Calculated properties

a hydrogen-like model (on r²SCAN's band mass) gives interstitial H in Cu2HgGeTe2S2 in Fmm2 (remark: a hydrogen-like estimate) a donor ionization energy ΔED from the conduction band edge of 0.01 eV and a deepest defect energy level (above the VBM or below the CBM, whichever is closer) of 0.01 eV.
HSE06, with the vacuum from r²SCAN+rVV10 predicts that CuNbF8 (001) in P21 has an ionization energy I from DFT-HSE06 of 11.78 eV and an EA (HSE06, most stable surface) of 7.91 eV.